Computed values

| compound | functional | shortest distance across the interface [Å] | dipole potential step across the interface [eV] |
|---|---|---|---|
| hexagonal Zn(0001)/cubic BaSe(100) interface | r2SCAN+rVV10 | 2.62 | 1.33 |